First-principles data

crystal & symmetry & system & expt. & functional & remark & result \\
\hline
orthorhombic CaWO$_4$ (calcium tungstate) & Pbcn & - & CaWO4 (I41/a): formation enthalpy = -1645.2 kJ/mol (single crystal, 298 K) & r2SCAN & - & formation energy per atom -2.85 eV/atom \\
CuPd(HCO3)(NO3)3 & P-1 & - & - & r2SCAN+U+rVV10 & - & compression modulus 27 GPa \\
monoclinic MoO$_{10}$TiV$_2$ & Pc & - & - & G0W0 with the Bethe-Salpeter equation (from r2SCAN) & estimated for the indirect exciton, with the direct one at 3.09 eV & calculated G0W0+BSE optical gap 2.92 eV \\
trigonal In$_4$Ni$_6$Rb & P$\bar{3}$m1 & - & - & r2SCAN+rVV10 & - & calculated energy band gap 0.00 eV \\
hexagonal CuNi$_2$Sb$_2$ & P$\bar{6}$m2 & - & - & r2SCAN & - & formation energy per atom 0.10 eV/atom \\
rhombohedral N$_8$Ti$_7$ & R3m & - & - & r2SCAN & - & calculated energy band gap 0.00 eV \\
Pb(CO3)2 & Pa-3 & - & - & r2SCAN & - & modulus of rigidity 18 GPa; Young modulus 50 GPa \\
Nb2Se3 & P21/m & (10-1) surface & - & RPBE & - & DFT-RPBE CO adsorption energy -0.79 eV \\
triclinic IrO$_{32}$Sr$_{16}$TaTi$_6$ & P$\bar{1}$ & - & - & r2SCANh & - & mean atomic volume 13.7 Å³ per atom \\
tetragonal Ag$_{15}$B$_8$CuGa$_8$O$_{32}$ & I$\bar{4}$ & - & - & r2SCANh & - & mean atomic volume 11.1 Å³ per atom \\
triclinic F$_{16}$La$_{16}$Ni$_7$O$_{24}$V & P1 & - & - & r2SCAN+U & the magnetic order is undecided & magnetization M 0.05 μB/atom \\
hcp cadmium(10$\bar{1}$0) surface & - & - & Cd (phase not stated): mean surface energy = 0.67 J/m² (573 K) & r2SCAN+rVV10 & - & surface energy γ 0.75 J/m² \\
rhombohedral B$_2$C$_3$N$_6$ & R$\bar{3}$c & - & - & HSE06 & - & calculated energy band gap 3.61 eV \\
tetragonal Cd$_{11}$Hg$_9$S$_{16}$Te$_4$ & P$\bar{4}$ & - & - & HSE06 & - & calculated minimum direct band gap 0.98 eV; calculated E$_g$ (with SOC) 0.84 eV \\
Y2C electride & R-3m & - & - & r2SCAN+D4 & - & Wulff-averaged surface energy 1.07 J/m²; Wulff shape flatness 1.31; elongation of the Wulff polyhedron 1; formation energy at a particle size of 5 nm -0.215 eV/atom \\
HgCdAs4 & F222 & - & - & HSE06 & - & calculated energy band gap 0.22 eV \\
triclinic BiO$_4$Sc & P$\bar{1}$ & - & - & G0W0 with the Bethe-Salpeter equation (from r2SCAN) & - & calculated G0W0+BSE optical gap 2.09 eV; lowest G₀W₀-BSE excitation energy at Q = 0 2.10 eV; calculated binding energy of the exciton associated with the optical gap 0.20 eV \\
tetragonal Al$_2$Ca$_3$Hf$_2$O$_{12}$Si & I4$_1$/acd & - & - & r2SCAN & - & modulus of rigidity 81 GPa; Young modulus 204 GPa \\
triclinic Er$_8$Mo$_7$O$_{24}$W & P$\bar{1}$ & - & - & r2SCAN+U & - & formation energy per atom -2.98 eV/atom \\
orthorhombic lanthanum yttrium oxide & Pnma & - & - & PBEsol, at the ground state's structure & - & estimated energy separation from the Ce³⁺ 5d state to the conduction band minimum 0.55 eV \\
monoclinic Co$_6$O$_7$ & C2/m & - & - & r2SCAN+U+rVV10 & - & mean atomic volume 10.2 Å³ per atom \\
orthorhombic BiPb$_2$Sr & Cmcm & neutral vacancy on the Bi sublattice, Bi-rich & - & r2SCAN+rVV10 & - & E$_{form}$ 0.67 eV \\
orthorhombic Ca$_3$GeO$_6$ & Pnma & - & - & G0W0@r2SCAN & - & calculated G₀W₀ quasiparticle band gap 6.07 eV \\
orthorhombic Pt$_2$ThU & Pmmn & - & - & r2SCAN & - & modulus of rigidity 28 GPa; Young modulus 77 GPa \\